Simulation summary

CdSnCl6 (R-3) / optB86b-vdW / electron band mass 0.47 m_0
Li2TeCl6 (P-31m), two-dimensional (2D) nanosheet, 1L / HSE06+D3 / electron band mass 1.01 m_0